metallic rhodium in Fm$\bar{3}$m, tungsten atoms randomly occupying rhodium lattice sites, 2.9 for every 100 atomic sites of the perfect crystal by PBEsol → d$_{min}$(W–W) 2.84 Å, shortest W–Rh distance 2.57 Å, d$_{min}$(Rh–Rh) 2.63 Å